First-principles data

With DFT (r2SCAN), we obtain for intermetallic CoCu$_{3}$ (space group C2/c) (remark: doubtful: it includes the strain energy of another functional's geometry) a formation energy per atom of 0.11 eV atom⁻¹. With DFT (r2SCAN), we obtain for a Ta$_{2}$NbCN$_{2}$(010) slab (space group Amm2) (t$_{film}$ = 9.2 Å) a work function Φ of 4.59 eV.